{"formula": "Lu₂ZrO₅", "sg": "C2/c, no. 15", "case": "element: O", "xc": "r2SCAN", "formation energy of a surface O vacancy [eV]": 6.29}
{"formula": "K2ZrO3", "sg": "Pnma", "xc": "r2SCAN", "formation energy of a surface O vacancy [eV]": 5.49}
{"formula": "orthorhombic perovskite CaVO₃", "case": "element: O, face: (0 1 0)", "xc": "r²SCAN+U", "formation energy of a surface O vacancy [eV]": 4.39}
{"formula": "SrNi₄O₈", "sg": "R3̄m, no. 166", "xc": "r²SCAN+U", "formation energy of a surface O vacancy [eV]": 0.99}